Within r2SCAN+rVV10, YbUPo4 [Imm2] is found to have a DOS at the Fermi level of 0.91 per eV per atom. HgIn6Te4 [P-1] was studied in r2SCAN+rVV10, where its DOS at the Fermi level equals 0.31 per eV per atom. Zr3Ir2Si3 [Cmcm] was studied in r²SCAN, where its DOS at the Fermi level equals 0.59 per eV per atom. Within r²SCAN, Au4GeBi2 [P2_1/m] is found to have a DOS at the Fermi level of 0.36 per eV per atom. Zr4PdPt3 [Pm] was studied in r²SCAN, where its DOS at the Fermi level equals 0.65 per eV per atom. Within r²SCAN, CaRhIr [Imma] is found to have a DOS at the Fermi level of 0.83 per eV per atom. Within r²SCAN, VPd6Sn [P4/mmm] is found to have a DOS at the Fermi level of 0.39 per eV per atom. Within r²SCAN, ScRu2 [P63/mmc] is found to have a DOS at the Fermi level of 1.01 per eV per atom. Within r²SCAN, LaRhPN [P4/nmm] is found to have a DOS at the Fermi level of 0.42 per eV per atom. Within r²SCAN, Sr2Rh2Al [C2/c] is found to have a DOS at the Fermi level of 0.39 per eV per atom. Within r²SCAN, Sr2Cu6Al3 [R-3c] is found to have a DOS at the Fermi level of 0.33 per eV per atom. Within r²SCAN, BaInSn3 [Cmcm] is found to have a DOS at the Fermi level of 0.38 per eV per atom. Within r²SCAN, ScCo4P2 [P4_2/mnm] is found to have a DOS at the Fermi level of 0.43 per eV per atom. Pt2InBi2 [P21/m] was studied in r²SCAN, where its DOS at the Fermi level equals 0.36 per eV per atom. Within r²SCAN, Sc2MgPd3 [P-3m1] is found to have a DOS at the Fermi level of 0.52 per eV per atom. Ti2Te [Pnnm] was studied in r²SCAN, where its DOS at the Fermi level equals 0.64 per eV per atom. ScZrCS [P-6m2] was studied in r²SCAN, where its DOS at the Fermi level equals 0.47 per eV per atom. ZrCuAgAl [F-43m] was studied in r²SCAN, where its DOS at the Fermi level equals 0.32 per eV per atom. Within r²SCAN, V2PdN [R3m] is found to have a DOS at the Fermi level of 0.58 per eV per atom. Within r²SCAN, Y5GaAl2 [I4/mcm] is found to have a DOS at the Fermi level of 0.68 per eV per atom. Within r²SCAN, V3Zn4 [P2_1/m] is found to have a DOS at the Fermi level of 0.42 per eV per atom. Within r²SCAN, Ba3AgZn [C2/m] is found to have a DOS at the Fermi level of 0.87 per eV per atom. Within r²SCAN, Ca8Mg2Rh [C2/m] is found to have a DOS at the Fermi level of 0.85 per eV per atom. Within r²SCAN, La3Ag2In7 [R-3m] is found to have a DOS at the Fermi level of 0.41 per eV per atom.